Simulation summary

Measurements on Ag (fcc, Fm-3m) find a bulk modulus of 101 GPa (298 K). We ran GGA-PBEsol on 2H-Ag and found that its bulk elastic modulus is 117 GPa.